DFT results

r2SCAN with HSE06 band edges gives a silver vacancy defect in Ag2MgSiSe3S [Cm, No. 8] a (0/1−) level relative to the valence band maximum of 0.16 eV and a (0/1−) level's depth below the conduction band minimum of 1.74 eV. r2SCAN+rVV10 gives Ba2CuGe [R3m] a monolayer thickness between outermost atomic centers of 4.12 angstrom, a relaxation strain of the exfoliated layer of 0.3 %, an interlayer spacing in the crystal of 8.74 angstrom and a nearest atom-pair distance across the interlayer gap of 5.24 angstrom. r2SCAN+rVV10 gives the (10-11) face of HgInAsSe [R3m, No. 160] (outermost layer Se, subsurface In) an E_vac − EF of 5.2 eV. r2SCAN+rVV10 with HSE06 band edges gives a chlorine vacancy defect in rubidium hexachloroplatinate(IV) [Fm-3m, No. 225] (defect formation energy minimized over growth conditions) a formation energy with the Fermi level at midgap of 0.80 eV.